Q: What does HSE give for Ge on Al's site next to Mg on Al's site in α-Al2O3 [R-3c] (charge +1, spin 1/2, about C1 symmetry, nucleus: O with 4 Al at 1.84 to 2.06 Å, 2.73 Å from the atom with the most spin) (remark: HSE06, which gave the structure, may spread the hole too far)?
A: The integrated p spin density inside the atomic PAW sphere is 0.039 electrons.

Q: What does HSE give for Lu replacing Hf next to Nb replacing Hf in monoclinic HfO2 [P21/c] (charge +1, spin 1/2, about C1 symmetry, nucleus: O with 3 Hf at 2.03 to 2.16 Å, 2.74 Å from the atom with the most spin)?
A: The integrated p spin density inside the atomic PAW sphere is 0.055 electrons.